DFT results

- amorphous In-Zn oxide (In:Zn = 1:5), Zn atom (bonded to 4 O; 3.38 Å from the defect) at interstitial H (charge -1; as a hydroxyl; nearest metals Zn at 2.0 Å, Zn at 2.3 Å, Zn at 2.5 Å, Zn at 2.5 Å and Zn at 2.8 Å): r²SCAN (remark: such values missed their lab check; a learned potential made the glass; it may ionize in a larger cell; metals trap two of the electrons, and in HSE06 such forms are almost never as stable as charge +1) ⁶⁷Zn quadrupole coupling constant (C_Q) 24.3 MHz, electric-field-gradient (EFG) asymmetry η 0.51